Compound & System & Functional & Remark & Result \\
\hline
Si(111), with one H on each top Si atom & etch step Cl2(g) → Cl (on a further Si) + Cl (on a further Si), with the surface's Si-Si and Si-Si parted, and Si-H formed (the first reaction of Cl2 near the Ge-Si back bond of (*Si)GeCl3), 1.15 nm² cell & rev-vdW-DF2//r²SCAN+rVV10 & not checked against measurements & binding energy of the reactant on the surface before reaction (negative if bound) -0.27 eV; energy of reaction, separated reactants to product -0.79 eV \\
α-cristobalite SiO₂(101) with 4.9 single Si-OH groups per nm² & reaction O-Fe(iPr-amd)* + H2 → O-FeH* + HiPr-amd (co-reactant's ligand exchange; following O-H* + Fe(iPr-amd)2 → O-Fe(iPr-amd)* + HiPr-amd; the grafted Fe is bonded to one O and one OH of the surface; iPr-amd = N,N'-diisopropylacetamidinato), in-plane supercell area 1.63 nm² & ωB97M-V//r²SCAN+rVV10 & not checked against measurements & pre-reaction adsorption energy, negative when bound -0.09 eV; energy of the separated products relative to the separated reactants 1.41 eV; reaction energy excluding product desorption (separated reactants to adsorbed products) -0.28 eV; E_des (product) 1.69 eV \\
H-saturated Si(001)-(2×1) surface & reaction CH3(g) + H* → CH4(g) (abstraction by a radical) at a surface Ge atom next to Si, A_cell = 2.36 nm² & rev-vdW-DF2//r²SCAN+rVV10 & not checked against measurements & reactant E_ad (negative for exothermic adsorption) -0.14 eV; reaction energy with reactants and products at infinite separation -1.62 eV; energy change on going from infinitely separated reactants to surface-bound products, before any desorb -1.76 eV; energy cost of releasing the product molecule from the surface into the gas phase 0.14 eV \\
β-Si₃N₄(0001) with respective NH₂ and NH surface densities of 6.0 and 6.0 nm⁻² & reaction N-H* + AlBr3 → N-AlBr2* + HBr (first ligand exchange), A_cell = 1.50 nm² & rev-vdW-DF2//r²SCAN+rVV10 & not checked against measurements & reactant E_ad (negative for exothermic adsorption) -2.19 eV; reaction energy with reactants and products at infinite separation -0.50 eV; reaction energy from separated reactants to separated products at the most favorable site found -0.71 eV; energy change on going from infinitely separated reactants to surface-bound products, before any desorb -0.92 eV; energy cost of releasing the product molecule from the surface into the gas phase 0.43 eV \\
H-terminated Ge(100)-(2×1) with one H per dimer atom & reaction Ge-H* + Ti(NMe2)4 → Ge-NMe2* + TiH(NMe2)3 (ligand's swap with surface hydrogen), in-plane supercell area 1.28 nm² & ωB97M-V//r²SCAN+rVV10 & not checked against measurements & pre-reaction adsorption energy, negative when bound -0.77 eV; energy of the separated products relative to the separated reactants 0.73 eV; reaction energy excluding product desorption (separated reactants to adsorbed products) -0.07 eV; E_des (product) 0.80 eV \\